{"compound": "PbGe3", "space_group": "P-4m2", "method": "SevenNet-l3i5 (machine-learned potential)", "C44 [GPa]": 14.98, "Poisson's ratio (Hill)": 0.374, "longitudinal acoustic velocity (polycrystalline average) [km/s]": 3.311, "transverse acoustic velocity vT in polycrystalline form [km/s]": 1.486, "θD^el [K]": 163.7}
{"compound": "BaPbN2C2S2Cl2", "space_group": "Pm", "method": "HSE06@PBE", "calculated band-gap energy [eV]": 3.81}
{"compound": "PbSiSe3", "space_group": "R3m", "system": "+0.8% biaxial strain parallel to (0001)", "method": "DFT-LDA", "D(E) averaged from about 0.2 eV below to about 0.2 eV above EF [states/eV per atom]": 0.273}
{"compound": "ordered LiMg0.5Cd0.5", "space_group": "P6_3/mmc", "method": "GGA-PBEsol", "average volume per atom [Å³/atom]": 20.8}
{"compound": "NiB3C", "space_group": "P2_1/c", "method": "GGA-PBE", "highest spin moment of any atom [μ_B]": 0.000}
{"compound": "YAu2", "space_group": "I4/mmm", "system": "lattice fixed to that of ScAu2", "method": "r²SCAN", "D(E) averaged from about 0.2 eV below to about 0.2 eV above EF [states/eV per atom]": 0.318, "mean magnitude of the group velocity on the Fermi surface [10⁵ m/s]": 7.082}
{"compound": "WSiC2", "space_group": "P3m1", "method": "GGA-PBEsol", "C13 [GPa]": 130.5, "C33 [GPa]": 496.1, "C44 [GPa]": 72.26, "directionally averaged bare plasma frequency [eV]": 3.822, "unscreened plasma energy in the basal plane [eV]": 3.754, "ωp ∥ c [eV]": 3.955}
{"compound": "In3GaSe2S2", "space_group": "P3m1", "system": "-3.6% biaxial strain parallel to (0001)", "method": "PBE+D3(BJ)", "directional harmonic mean hole mass ⟨1/mh*⟩⁻¹ [m_e]": 0.439, "strain-induced change in total energy [meV atom⁻¹]": 22.56, "mean in-plane normal stress in the tension-positive convention [GPa]": -3.829}